Simulation summary

| Compound | System | Method | Mean nearest-neighbor separation [Å] | Thickness excluding van der Waals radii [Å] | Substituent–host nearest-neighbor distance in the film [Å] |
|---|---|---|---|---|---|
| CoFe | (110)-oriented slab, ~12 Å thick, outermost Fe replaced by Ti | DFT (LDA) | 2.368 | 10.24 | 2.421 |